Calculated properties

| Formula | Space group | System | Method | Remark | Highest zone-center phonon [cm⁻¹] |
|---|---|---|---|---|---|
| Pt1 S1 | P42/mmc | biaxially strained by +1.5% in the (001) plane | PBEsol | without LO-TO splitting | 473 |
| Mg2 O3 Zn1 | P-3m1 | under uniaxial strain of +3% in the [0001] direction, other dimensions fixed | PBE | without LO-TO splitting | 581 |
| Ba1 Ca2 O1 Pb1 | P4/mmm | - | WC | without LO-TO splitting | 306 |
| Al4 S1 Se2 Te1 | P3m1 | - | r²SCAN+D3(BJ) | without LO-TO splitting | 466 |
| WMo | Cmme | at 6 GPa | PET-OMat-S (machine-learned potential) | without LO-TO splitting | 257 |
| S3 Se1 Sn2 Zn2 | P3m1 | - | PBEsol | without LO-TO splitting | 323 |
| BaSnTi2O6 | P4mm | - | SevenNet-0+D3(BJ) (machine-learned potential) | doubtful: it relaxed to a cell whose proportions differ from the given one's by over 8%; without LO-TO splitting | 804 |
| Ti4W3IrSi8 | Pm | - | PET-MAD-S 1.6 (machine-learned potential) | doubtful: it relaxed to a cell whose proportions differ from the given one's by over 8%; without LO-TO splitting | 470 |
| Ag1 Mo1 O3 | Pm-3m | - | MACE-MPA-0 (machine-learned potential) | without LO-TO splitting | 441 |
| Ca1 O2 Te1 Ti1 | P3m1 | - | PBE | without LO-TO splitting | 549 |
| CsCl-type ScCd | - | - | PBEsol | without LO-TO splitting | 177 |
| Cd1 Hg1 Se2 | P-4m2 | - | PBE+D3 | without LO-TO splitting | 195 |